{"formula": "LaCoIrGe₂", "sg": "I-4m2", "xc": "GAM", "remark": "doubtful: it includes the strain energy of another functional's geometry", "heat of formation [eV/atom]": -0.43}
{"formula": "In2Ga2BAs5", "sg": "Cm", "xc": "r2SCAN", "heat of formation [eV/atom]": -0.23}